First-principles data

With r2SCAN+rVV10, we obtain for the reaction [C3H7O]* + HfCp(NMe2)3 → NMe2* + [C3H7O]Hf(C5H5)(NMe2)2 (HfCp(NMe2)3 = (cyclopentadienyl)tris(dimethylamido)hafnium) at a full inhibitor layer of isopropanol (bound by iPrOH → C3H7O* + ½ H2; 3.8 per nm²) on bare Ru(0001) (1.57 nm² cell) (remark: an unconfirmed saddle) a Bader charge of the reacting Ru atom at the transition state of 0.01 e, a Bader charge of the reacting O atom at the transition state of -1.24 e, a Bader charge of the reacting Hf atom at the transition state of 2.44 e and a Bader charge of the reacting N atom at the transition state of -1.13 e.